Simulation summary

At the HISS level, the (112̄0) face of trigonal H₆K₂Si (5.3 Å film) shows a VBM depth below vacuum of 4.40 eV.
At the HSEsol level, the (11-20) surface of UBi2O6 [P-3m1] (7.7 Å film) shows a VBM depth below vacuum of 6.07 eV.
At the HSEsol level, the (001) face of F₈NiY₂ [C2/m] (8.6 Å film) shows a VBM depth below vacuum of 7.83 eV.
At the rVV10 level, a sheet of Ge3As2P [C2/m] (1 layer) shows a VBM depth below vacuum of 5.49 eV.
According to HISS, the (112̄0) face of Hg₃Se₂Te₂Zn [R3m] (6.6 Å film) has a VBM depth below vacuum of 5.87 eV.
According to vdW-DF3-opt2, the (100) face of CuO₂Rb [Cmcm] (9.7 Å film) has a VBM depth below vacuum of 3.61 eV.
According to HSE06, the (100) face of Cs₂Te₃ [Immm] (4.4 Å film) has a VBM depth below vacuum of 3.90 eV.
According to PBEsol, the (010) face of CaGaLiN₂ [P2₁/c] (6.9 Å film) has a VBM depth below vacuum of 3.98 eV.
According to r2SCAN, the (010) face of Ba₂Br₂CN₂ [C2/m] (6.9 Å film) has a VBM depth below vacuum of 4.59 eV.
At the rev-vdW-DF2 level, the (001) face of AgAs₂ [P2₁/c] (11.6 Å film) shows a VBM depth below vacuum of 4.70 eV.
At the HSEsol level, the (101) face of AgAlSe₂ [P4₂/m] (4.3 Å film) shows a VBM depth below vacuum of 6.29 eV.
At the HSE06 level, the (112̄0) face of In₂O₅Zn₂ [R3m] (5.2 Å film) shows a VBM depth below vacuum of 6.30 eV.
According to HSE06, a (100) film of Na4InBr5 (about 14 Å thick ({310} on the underlying cubic axes), with K for the outermost Na) has a VBM depth below vacuum of 3.96 eV.
At the HISS level, a (100)-oriented film of AgBS₂ (about 13 Å thick (on the ordered crystal's own axes), with Te for the outermost S) shows a VBM depth below vacuum of 5.91 eV.
At the PBEsol level, the (100) surface of Mg2HgZnSe4 [I-42m] (5.9 Å film) shows a VBM depth below vacuum of 5.76 eV.
At the PBEsol level, the (112̄0) face of CsIrS₂ [P6₃/mmc] (9.4 Å film) shows a VBM depth below vacuum of 3.02 eV.
At the PBEsol level, the (100) face of Ge₂Pt₃SiTi₃ [Imm2] (8.3 Å film) shows a VBM depth below vacuum of 4.30 eV.
At the rev-vdW-DF2 level, a sheet of 2H-CdI2 [P-3m1] (4 layers) shows a VBM depth below vacuum of 6.41 eV.
At the r2SCAN level, the (112̄0) face of CuLaMgP₂ [P3m1] (4.1 Å film) shows a VBM depth below vacuum of 3.80 eV.
According to PBEsol, a (11-20) film of SrHgO2 (about 12 Å thick, with Zn for the outermost Hg) has a VBM depth below vacuum of 4.48 eV.
At the r2SCAN+D3(BJ) level, a two-dimensional (2D) nanosheet of AlAuBr₃Cl [P1] (2 layers) (remark: doubtful) shows a VBM depth below vacuum of 6.83 eV.
According to LAK, a two-dimensional (2D) nanosheet of BrPoRh has a VBM depth below vacuum of 5.32 eV.
At the r2SCAN+D3(BJ) level, a two-dimensional (2D) nanosheet of Bi₂Sb₄Se₃Te₆ [Cm] (2 layers) (remark: doubtful) shows a VBM depth below vacuum of 5.11 eV.
At the r2SCAN level, the (100) face of ordered SnS₀.₂Se₀.₈ [I4/mmm] (8.4 Å film) shows a VBM depth below vacuum of 4.76 eV.
According to HSEsol, the (100) surface of RbSnCl3 [P21/m] (22.0 Å film) has a VBM depth below vacuum of 6.38 eV.
According to HSE06+D3(BJ), a two-dimensional (2D) nanosheet of O₆Sb₂U [C2/m] (1 layer) has a VBM depth below vacuum of 6.99 eV.
According to r2SCAN, the (11-20) surface of InCdTiCl6 [P312] (13.2 Å film) has a VBM depth below vacuum of 5.45 eV.
At the r2SCAN level, the (010) face of CuHgInTe₃ [Cm] (11.1 Å film) shows a VBM depth below vacuum of 4.87 eV.
At the r2SCAN level, a neutral Ti-on-Hf antisite (site 2 of 4) in a sheet of Hf4TiSSe9 (30-atom cell) shows a VBM depth below vacuum of 5.90 eV.
According to r2SCAN, the (100) face of LaP₅Y₄ [Immm] (8.0 Å film) has a VBM depth below vacuum of 3.77 eV.
At the PBEsol level, a (110) film of Cs2In2As2S (about 12 Å thick (on the ordered crystal's own axes)) shows a VBM depth below vacuum of 3.44 eV.
At the r2SCAN level, the (010) face of AuCoK₂O₄ [Amm2] (11.1 Å film) shows a VBM depth below vacuum of 3.39 eV.